Formula & Case & Method & Remark & Defect charge stable across the Si bandgap [e] \\
\hline
a regular Si-Si bond with added H and OH near the interface of SiO2 on Si(001) & 0.2 Å into the amorphous SiO2 from interface 2 & r2SCAN & one site in one model; shallow levels aren't counted; a lower structure may be missing; its depth differs with its charge & 0.00 \\
near-interface O interstitial in Si$_4$O$_5$N$_2$/Si(001) & 0.6 Å into the Si from interface 1, bonded to 2 Si at charge 0 & HSE06 & one site in one model; shallow levels aren't counted & 0.00 \\